Calculated properties

Q: What does PBEsol give for hexagonal La3Si3Sb (P-6m2)?
A: The electronic density of states near the Fermi level (within about 0.4 eV) is 0.510 states/eV per atom.